Simulation summary

Q: What does HSE06 give for a Si interstitial in diamond cubic Si (Fd$\bar{3}$m, #227) (charge -1, spin 1/2, about C2v symmetry, nucleus: Si with 4 Si at 2.35 to 2.36 Å, 5.99 Å from the atom with the most spin, mean of 4 alike) (remark: probably depends on the cell's size; sensitive to the k-mesh; the isotropic part lacks core polarization)?
A: The isotropic hyperfine interaction with the ²⁹Si nucleus is -7.89 MHz and the A$_{dip}$(²⁹Si) (A∥ = A$_{iso}$ + 2A_dip) is 0.09 MHz.

Q: What does DD-PBE0 on HSE06 geometries give for the H-N pair (H$_{i}$–N$_{C}$) in 4H-SiC (4H polytype, charge +1, spin 1/2, on the quasi-cubic site of C, about Cs symmetry, nucleus: Si with 4 C at 1.87 to 1.89 Å, 2.46 Å from the atom with the most spin) (remark: this charge is never the stable one; the isotropic part lacks core polarization)?
A: The isotropic hyperfine interaction with the ²⁹Si nucleus is -23.7 MHz and the A$_{dip}$(²⁹Si) (A∥ = A$_{iso}$ + 2A_dip) is -1.86 MHz.